Computed values

hafnon (hafnium orthosilicate), yttrium substituting for hafnium neighboring yttrium substituting for hafnium (Y_{Hf}–Y_{Hf}), charge 0, spin 1, about C2h symmetry, nucleus: O with 1 Si at 1.61 Å, 1 Y at 2.20 Å and 1 Hf at 2.23 Å, 2.91 Å from the atom with the most spin, mean of 4 alike | DD-PBE0 on HSE06 geometries (remark: the sign means little, as η is near 1) | ¹⁷O quadrupolar coupling constant CQ: 2.39 MHz
β-phase Ga₂O₃ (010) facet with a hydroxyl layer of 5.8 terminally bound and 5.8 bridge-bonded OH per nm², C atom (in CH3O3S; bonded to 3 H and S) of the adsorbed product of the step OH* + MeSO3H → O3SMe* + H2O, coverage 0.73 per nm² | r2SCAN on r2SCAN+rVV10 geometries (remark: the product may have lower forms) | ground-state Bader charge of C: -0.14 e | Bader charge on core-ionised C, counting the hole's positive charge: -1.19 e | adsorbate's uptake of Bader electrons in response to core ionisation (overstates the charge transfer): 0.12
initially unpassivated 4H-SiC(112̄0) with 29.8 nm⁻² adsorbed O, reaction H2O(g) → O(surface) + H2(g), 1.07 nm² cell | HSE06//r2SCAN+rVV10 (remark: r2SCAN+rVV10 missed its lab check on metals; a rebuilt layer, which a real surface needn't reach) | mean ΔE_rxn from zero up to this coverage: -0.75 eV
an extra Zn atom in amorphous MgSiO3, charge 0, mean over cells' lowest sites | r2SCAN (remark: this method missed its lab check; a learned potential made the glass) | nearest-neighbor distance of Zn: 2.22 Å